Computed values

LDA+U gives orthorhombic ZrTiHf2O8 [Immm, No. 71] (in the ZrTiGe2O8 lattice) a computed minimum direct energy gap of 3.256 eV.
HSE06 gives hexagonal La2AuCuGe2 [P-6m2, No. 187] a computed energy band gap of 0.0 eV.
PBEsol gives tetragonal Hf5ZrAs8 [I-4, No. 82] a K_0 of 129 GPa.
PBEsol gives rhombohedral La2FeNiO6 [R-3, No. 148] a density of states within about 0.2 eV of the Fermi energy of 0.471 states/eV per atom, a spin polarization near the Fermi level of -96.07 %, a Voigt–Reuss–Hill shear modulus of 39.99 GPa, an E_Hill of 112.0 GPa, an elastic stiffness c11 of 246.3 GPa and an elastic stiffness c12 of 180.2 GPa.
vdW-DF3-opt2 gives monoclinic NaGaGeSe2S2 [C2, No. 5] an electron effective mass of 0.35 m₀.
DD-RSH-CAM gives tetragonal Rb2TiCl4Br2 [I4/mmm, No. 139] a computed energy band gap of 5.1 eV.
MACE-MPA-0 (machine-learned potential) predicts that rhombohedral CdInAsS [R3m, No. 160] (under uniaxial strain of +0.75% in the [0001] direction) has a mean atomic volume of 28 Å3/atom.
SCAN gives CsCl-type RhMg [Pm-3m, No. 221] a computed energy band gap of 0.0 eV.
rev-vdW-DF2 gives hexagonal LaY3 [P-6m2, No. 187] a density of states within about 0.2 eV of the Fermi energy of 1.874 states/eV per atom and a mean Fermi velocity ⟨v_F⟩ of 2.260 10⁵ m/s.
r2SCAN predicts that monoclinic Hf3Te2SeH3I3 [Cm, No. 8] (remark: doubtful: it includes the strain energy of another functional's geometry) has a mixing energy relative to HfTeHI and HfSeHI in the R3m structure of 0.192 meV/atom.
BEEF-vdW gives tetragonal CaAg2S4 [I41/a, No. 88] a computed energy band gap of 0.0 eV.
PBEsol predicts that rhombohedral YGaH6 [R-3m, No. 166] (ε_biax = +1% in the (0001) plane) has a computed energy band gap of 0.0 eV.
HISS predicts that tetragonal NaBHfO4 [I-4, No. 82] has a K_0 of 59 GPa.
r2SCAN gives monoclinic Al4PAsSb2 [Cm, No. 8] an electron effective mass of 0.16 m₀.
WC predicts that cubic NbRh7 [Fm-3m, No. 225] has a density of states within about 0.2 eV of the Fermi energy of 1.007 states/eV per atom.
HSE06+D3 predicts that hexagonal YFCl2 [P63/mmc, No. 194] has a lowest ω_opt(Γ) (< 0 if imaginary) of 16.68 1/cm.
r2SCAN gives monoclinic CsPdCl3 [C2/m, No. 12] a directionally averaged hole effective mass (harmonic mean) of 2.949 m₀.
r2SCAN predicts that Hg6BeS2Se5 [R3m] has a lowest ω_opt(Γ) (< 0 if imaginary) of 13.05 1/cm.
TM predicts that Ga2AlIn2As5 [R3m] has a mean atomic volume of 25 Å3/atom.
HISS+SOC predicts that CdSn3TeSSe2 [Amm2] has a computed energy band gap of 0.0 eV.
r2SCAN gives rhombohedral Mg2Pb2SnS5 [R3m, No. 160] (at a pressure of 1 GPa) a lowest ω_opt(Γ) (< 0 if imaginary) of 36.02 1/cm.
r²SCAN+rVV10 predicts that trigonal Fe2Ga2S5 [P-3m1, No. 164] (under uniaxial strain of +2.4% in the [11-20] direction) (remark: not the ground state; doubtful: the cell may not be fully relaxed) has a lowest ω_opt(Γ) (< 0 if imaginary) of -595.9 1/cm.
r2SCAN gives rhombohedral BeHg2Zn2Te5 [R3m, No. 160] a mean atomic volume of 30 Å3/atom.
LDA gives TaWSe3S [Pm] (-1.5% biaxial strain in the (001) plane) a density of states within about 0.2 eV of the Fermi energy of 0.556 states/eV per atom.